Experiment gives Sr2SiO4 (P21/c) a formation enthalpy of -2329 kJ/mol (monoclinic). According to LDA, beta-Sr2SiO4 [P2_1/c, No. 14] (remark: doubtful: it includes the strain energy of another functional's geometry) has a formation energy of -3.41 eV per atom.
At the r2SCAN+D3(BJ) level, HfSnPtS2Se4 [Cm, No. 8] (remark: doubtful) shows a hole mass (harmonic mean over directions) of 0.904 m_e.